| Formula | Space group | Case | Functional | Remark | Result | measured |
|---|---|---|---|---|---|---|
| ordered PtSi0.25Ge0.75 | Pm | (001) in-plane biaxial strain of -3.6% | DFT-PBEsol | - | density of electronic states g(E) within roughly 0.2 eV on either side of the Fermi level 0.477 states/eV per atom | - |
| CuSn4 | I4/mmm | on the lattice of CuIn4 | PW91 | - | density of electronic states g(E) within roughly 0.2 eV on either side of the Fermi level 0.518 states/eV per atom | - |
| TiN | - | cell parameters taken from ZrN | DFT (LDA) | - | bulk modulus K 90 GPa | unstrained TiN (rock-salt, Fm-3m): bulk modulus 318 GPa |
| Sr2MnCoO6 | P4/mmm | uniaxial strain ε = -2% along [110] | SevenNet-l3i5 (machine-learned potential) | - | total energy per atom referenced to zero strain -4.680 meV/atom; uniaxial stress (tension positive) 1.458 GPa | - |
| TiO2 | P6_222 | - | HSEsol | - | calculated minimum vertical band gap 5.102 eV | TiO2 (anatase, I41/amd): smallest direct gap 3.5 eV |
| wurtzite CdTe | P6_3mc | +0.75% [0001]/[1-100] shear strain | PET-OMat-S (machine-learned potential) | - | total energy per atom referenced to zero strain 0.051 meV/atom; shear stress 0.071 GPa | - |
| Sn2C5Si | R3m | - | PET-OMAD-S (machine-learned potential) | without LO-TO splitting | highest optical phonon frequency at Γ 1134 1/cm | - |
| ordered PbHf0.5Ti0.5O3 | Pmm2 | uniaxial strain ε = +0.75% along [010] | DFT-PBE | - | total energy per atom referenced to zero strain 0.390 meV/atom; uniaxial stress (tension positive) 1.286 GPa | - |
| TiSn3S4Se4 | Cm | under uniaxial strain of +3% in the [100] direction, other dimensions fixed | DFT-r2SCAN | - | calculated minimum vertical band gap 0.394 eV | - |
| ordered W0.875Mo0.125 | C2/m | (001) in-plane biaxial strain of +1.2% | GFN1-xTB (tight binding) | - | total energy per atom referenced to zero strain 7.393 meV/atom; mean in-plane stress σ_∥ (positive = tensile) 5.293 GPa | - |
| ordered Sc0.6Ga0.4N | I4/mmm | (001) in-plane biaxial strain of -2.4% | PET-OMat-S+D3(BJ) (machine-learned potential) | - | volume per atom 10.4 A^3/atom | - |
| ordered SnS0.5Te0.5 | C2/m | - | DFT-PBEsol | - | calculated energy gap 0.00 eV | - |
| WReS4 | P-6m2 | - | PET-OMat-S (machine-learned potential) | doubtful: it includes the strain energy of another functional's geometry | ΔH_f -0.54 eV per atom | - |
| ordered MoS1.5Se0.5 | P3m1 | - | PBE+D3(BJ) | - | bulk modulus K 61 GPa | - |
| ordered TiSi0.625Ge0.375 | P2/m | uniaxial strain ε = +1% along [001] | PET-OMAD-S (machine-learned potential) | doubtful | volume per atom 14.7 A^3/atom | - |
| NbMoS3Se | P3m1 | - | PBE+D3(BJ) | - | density ρ 5.438 g/cm³; average nearest-neighbor distance ⟨d_NN⟩ 2.453 Å; a-axis lattice constant 3.251 Å; length of lattice vector c 12.14 Å; ⟨d_NN⟩ (Nb site, 6-fold coordination) 2.507 Å | - |
| In2CuSn3 | P6_3/mmc | - | MACE-MPA-0 (machine-learned potential) | - | volume per atom 26.3 A^3/atom | - |
| Ga2AlAsSb2 | P3m1 | +1.5% equibiaxial strain in (0001), other strain components zero | DFT-PBEsol | - | minimum optical phonon frequency ω_min at the Γ point (imaginary modes negative) 41.89 1/cm | - |
| TaWSe2Te2 | P-6m2 | - | DFT-PBE | - | density of electronic states g(E) within roughly 0.2 eV on either side of the Fermi level 0.540 states/eV per atom | - |
| ordered In0.25Ga0.75Sb | R3m | - | DFT-PBE | - | volume per atom 31.6 A^3/atom | - |
| Si2GeSb4 | P2_1/m | - | DFT-PBEsol | - | density of electronic states g(E) within roughly 0.4 eV on either side of the Fermi level 0.326 states/eV per atom | - |
| 2H-WSe2 | - | (0001) in-plane biaxial strain of -1.5% | PBE+D3(BJ) | - | (0001) out-of-plane strain 0.607 % | - |
| ordered Mg0.25Zn0.75Se | P3m1 | (0001) in-plane biaxial strain of +3% | DFT-HSE06 | - | calculated minimum vertical band gap 2.191 eV | - |
| TaMoS2Se2 | - | 2D sheet | DFT-PBEsol | doubtful | work function Φ 5.70 eV | - |
| Hf3SiSe8 | C2/m | - | DFT-PBEsol | - | volume per atom 23.3 A^3/atom | - |
| RbN2 | I4/mmm | (100) in-plane biaxial strain of -0.75% | DFT-PBEsol | without LO-TO splitting | highest optical phonon frequency at Γ 1970 1/cm | - |
| ordered In0.5Ga0.25Al0.25N | P3m1 | uniaxial strain ε = +1.2% along [0001] | DFT-PBEsol | - | direction-averaged hole mass m_h (harmonic mean) 0.225 m_0; total energy per atom referenced to zero strain 1.519 meV/atom; uniaxial stress (tension positive) 3.208 GPa | - |
| Ti2TaCu6Pt3 | Pmm2 | - | DFT (LDA) | - | density of electronic states g(E) within roughly 0.4 eV on either side of the Fermi level 1.063 states/eV per atom | - |
| PdNi3Ge4 | Pm | uniaxial strain ε = -2.25% along [001] | SevenNet-0 (machine-learned potential) | - | total energy per atom referenced to zero strain 1.303 meV/atom; uniaxial stress (tension positive) -1.288 GPa | - |
| ordered GaTe0.25Se0.5S0.25 | R3m | uniaxial strain ε = -1.5% along [11-20] | PET-MAD-S 1.6+D3(BJ) (machine-learned potential) | - | volume per atom 24.7 A^3/atom | - |
| Fe7Ru | Im-3m | - | SevenNet-l3i5 (machine-learned potential) | without LO-TO splitting | highest optical phonon frequency at Γ 251 1/cm | - |
| NaZn2Ge2 | I4/mmm | -2% uniaxial strain along [001] | DFT-PBEsol | without LO-TO splitting | highest optical phonon frequency at Γ 262 1/cm | - |